When SrPd4Ag (space group F-43m) is calculated with LDA, the near-Fermi-level density of states (DOS, window half-width ≈ 0.4 eV) is 0.624 states/eV per atom.

When Au<sub>3</sub>Pd<sub>4</sub>Y (space group Pmma, No. 51) is calculated with r²SCAN, the near-Fermi-level density of states (DOS, window half-width ≈ 0.4 eV) is 0.307 states/eV per atom.

We ran PBEsol on InB4Sb5 (space group Cm) and found that its near-Fermi-level density of states (DOS, window half-width ≈ 0.4 eV) is 0.138 states/eV per atom.

We ran mBEEF on the Pb<sub>Ga</sub> defect in GaCr<sub>2</sub>C MAX phase (1 in 8) and found that its near-Fermi-level density of states (DOS, window half-width ≈ 0.4 eV) is 0.672 states/eV per atom, its spin polarization near E<sub>F</sub> is 52.48 %, its M<sub>tot</sub> per cell is 30.57 Bohr magnetons and its maximum spin magnetic moment on a single atom is 2.354 Bohr magnetons.

When Al<sub>3</sub>Fe<sub>6</sub>Zr<sub>2</sub>Hf (space group Immm, No. 71) is calculated with r²SCAN (remark: doubtful: the cells may be in different spin or electronic states, so their differences needn't come from the stated change), the near-Fermi-level density of states (DOS, window half-width ≈ 0.4 eV) is 0.943 states/eV per atom, the spin polarization near E<sub>F</sub> is -43.84 %, the maximum spin magnetic moment on a single atom is 2.605 Bohr magnetons and the enthalpy of mixing ΔH<sub>mix</sub> from the Fm-3m end members HfFe<sub>2</sub>Al and ZrFe<sub>2</sub>Al is 1.224 meV per atom.

When GaZnZr<sub>4</sub>C<sub>2</sub> (space group P-6m2, No. 187) is calculated with MS-B86bl, the near-Fermi-level density of states (DOS, window half-width ≈ 0.4 eV) is 0.562 states/eV per atom.

When Ga<sub>7</sub>PdY<sub>2</sub> (space group P4mm, No. 99) is calculated with BEEF-vdW, the near-Fermi-level density of states (DOS, window half-width ≈ 0.4 eV) is 0.313 states/eV per atom.

When the Ga<sub>Ti</sub> defect in hexagonal close-packed Ti (2.08% Ga) is calculated with WC, the near-Fermi-level density of states (DOS, window half-width ≈ 0.4 eV) is 1.296 states/eV per atom.

When Al<sub>2</sub>Co<sub>3</sub>Mn (space group P-3m1, No. 164) is calculated with PBEsol, the near-Fermi-level density of states (DOS, window half-width ≈ 0.4 eV) is 0.607 states/eV per atom, the spin polarization near E<sub>F</sub> is 57.38 % and the maximum spin magnetic moment on a single atom is 2.666 Bohr magnetons.

When Rb2NaHgF6 (space group Fm-3m) is calculated with PBEsol, the near-Fermi-level density of states (DOS, window half-width ≈ 0.4 eV) is 0.501 states/eV per atom.

We ran rMS-RPBEl on the Zn<sub>As</sub> defect in Ag<sub>3</sub>AsO<sub>4</sub> (space group P-43n, No. 218) (1 in 4) and found that its near-Fermi-level density of states (DOS, window half-width ≈ 0.4 eV) is 0.472 states/eV per atom.

When the Sn<sub>Al</sub> defect (5-fold site) in Al<sub>3</sub>Pt<sub>4</sub>Ca<sub>2</sub>Si (space group P-4m2, No. 115) (1 in 12) is calculated with r²SCAN, the near-Fermi-level density of states (DOS, window half-width ≈ 0.4 eV) is 0.451 states/eV per atom.

We ran PBEsol on the neutral V<sub>Sn</sub> defect in Sn<sub>3</sub>Cu<sub>2</sub>Au (space group R-3c, No. 167) (24-atom cell) and found that its near-Fermi-level density of states (DOS, window half-width ≈ 0.4 eV) is 0.364 states/eV per atom.

When Ta2Ni3 (space group P4/nmm) is calculated with r2SCAN+SOC, the near-Fermi-level density of states (DOS, window half-width ≈ 0.4 eV) is 0.466 states/eV per atom.

We ran r2SCAN+rVV10 on the neutral v<sub>Se</sub> defect (next to 1 Mo and 2 V) in VMo<sub>2</sub>WSe<sub>8</sub> (space group Pmm2, No. 25) (24-atom cell) and found that its near-Fermi-level density of states (DOS, window half-width ≈ 0.4 eV) is 0.248 states/eV per atom, its spin polarization near E<sub>F</sub> is 23.25 %, its M<sub>tot</sub> per cell is 2.05 Bohr magnetons and its maximum spin magnetic moment on a single atom is 1.355 Bohr magnetons.

We ran SOGGA on Co<sub>6</sub>Ru (space group R-3m, No. 166) and found that its near-Fermi-level density of states (DOS, window half-width ≈ 0.4 eV) is 1.267 states/eV per atom, its spin polarization near E<sub>F</sub> is -43.15 % and its maximum spin magnetic moment on a single atom is 1.651 Bohr magnetons.

When the neutral V<sub>Rh</sub> defect in CuRh<sub>2</sub>Sr<sub>3</sub> (space group R-3c, No. 167) (24-atom cell) is calculated with MS-B86bl, the near-Fermi-level density of states (DOS, window half-width ≈ 0.4 eV) is 0.564 states/eV per atom.

When the Au<sub>Pt</sub> defect in Ga<sub>3</sub>PtSr (space group I4mm, No. 107) (1 in 5) is calculated with SG4, the near-Fermi-level density of states (DOS, window half-width ≈ 0.4 eV) is 0.419 states/eV per atom.

We ran rMS-RPBEl on RuRbCsCl<sub>4</sub>Br<sub>2</sub> (space group I-4m2, No. 119) and found that its near-Fermi-level density of states (DOS, window half-width ≈ 0.4 eV) is 0.370 states/eV per atom, its spin polarization near E<sub>F</sub> is -98.70 % and its maximum spin magnetic moment on a single atom is 1.497 Bohr magnetons.

When InZn<sub>2</sub>Sc<sub>3</sub> (space group P4/mmm, No. 123) is calculated with HSE06, the near-Fermi-level density of states (DOS, window half-width ≈ 0.4 eV) is 0.491 states/eV per atom.

We ran r2SCAN+SOC on TaTi3Mo2 (space group P4/mmm) and found that its near-Fermi-level density of states (DOS, window half-width ≈ 0.4 eV) is 1.379 states/eV per atom.

We ran HSE06 on the neutral Rh<sub>Mn</sub> defect in a sheet of Mn<sub>3</sub>RhTe<sub>8</sub> (36-atom cell) and found that its near-Fermi-level density of states (DOS, window half-width ≈ 0.4 eV) is 0.254 states/eV per atom, its spin polarization near E<sub>F</sub> is 48.35 %, its M<sub>tot</sub> per cell is 24.27 Bohr magnetons and its maximum spin magnetic moment on a single atom is 3.702 Bohr magnetons.

When Nb<sub>5</sub>Ta<sub>3</sub>Si<sub>6</sub> (space group Amm2, No. 38) is calculated with r²SCAN, the near-Fermi-level density of states (DOS, window half-width ≈ 0.4 eV) is 0.507 states/eV per atom and the enthalpy of mixing ΔH<sub>mix</sub> from the I4/mmm end members Nb<sub>4</sub>Si<sub>3</sub> and Ta<sub>4</sub>Si<sub>3</sub> is 1.027 meV per atom.

When the Ta<sub>La</sub> defect (3-fold site) in LaB<sub>2</sub>C (space group R-3m, No. 166) (1 in 6) is calculated with TASK, the near-Fermi-level density of states (DOS, window half-width ≈ 0.4 eV) is 0.206 states/eV per atom.

When the In<sub>Ti</sub> defect in tistarite (Ti<sub>2</sub>O<sub>3</sub>) (1 in 16) is calculated with r2SCAN+rVV10, the near-Fermi-level density of states (DOS, window half-width ≈ 0.4 eV) is 0.484 states/eV per atom.

When the neutral Hf<sub>Zn</sub> defect in Zn<sub>4</sub>WHf (space group F-43m, No. 216) (24-atom cell) is calculated with LAK, the near-Fermi-level density of states (DOS, window half-width ≈ 0.4 eV) is 0.505 states/eV per atom.

We ran BEEF-vdW on Ca2Pd3RhGe2P2 (space group C2) and found that its near-Fermi-level density of states (DOS, window half-width ≈ 0.4 eV) is 0.547 states/eV per atom and its enthalpy of mixing ΔH<sub>mix</sub> from the I4mm end members CaRh<sub>2</sub>GeP and CaPd<sub>2</sub>GeP is 19.82 meV per atom.

We ran HSEsol on Pt substituting for Ru in MgRu2B2 (space group P4/mbm) (1 in 12) and found that its near-Fermi-level density of states (DOS, window half-width ≈ 0.4 eV) is 0.209 states/eV per atom.

When a neutral V-on-Si antisite (next to 8 Mo and 2 Si) in TaVMo8Si6 (space group C2) (32-atom cell) is calculated with PBEsol, the near-Fermi-level density of states (DOS, window half-width ≈ 0.4 eV) is 0.686 states/eV per atom.

We ran HSE06 on Fe<sub>11</sub>Si<sub>5</sub> (space group Pm-3m, No. 221) and found that its near-Fermi-level density of states (DOS, window half-width ≈ 0.4 eV) is 0.431 states/eV per atom, its spin polarization near E<sub>F</sub> is -38.83 % and its maximum spin magnetic moment on a single atom is 2.941 Bohr magnetons.

When the neutral V<sub>Pd</sub> defect (site 3 of 3) in NiPd<sub>3</sub>Ge<sub>4</sub> (space group Pm, No. 6) (32-atom cell) is calculated with PBEsol, the near-Fermi-level density of states (DOS, window half-width ≈ 0.4 eV) is 0.311 states/eV per atom.

We ran PBEsol on the neutral V<sub>Pt</sub> defect in Ag<sub>5</sub>Pt<sub>4</sub> (space group I4/mmm, No. 139) (27-atom cell) and found that its near-Fermi-level density of states (DOS, window half-width ≈ 0.4 eV) is 0.659 states/eV per atom.